Calculated properties

Within r2SCAN, a Ga atom (bonded to 4 O; 3.46 Å from the defect) at an O vacancy holding two H (charge 0; as two H on metals; the missing O was bonded to 1 In and 3 Zn; nearest metals Zn at 1.9 Å, In at 2.0 Å, Zn at 2.1 Å, Zn at 2.9 Å and Zn at 3.1 Å) in underdense amorphous InGaZnO4 of density 4.75 g/cm³ (remark: not checked against measurements; a learned potential made the glass; with the core hole its sign may differ) is found to have an initial-state Ga 1s binding-energy shift (relative to its element's mean in the defect-free film) of -0.01 eV and an initial-state Ga 1s binding-energy shift (relative to the same atom without the defect) of -0.08 eV.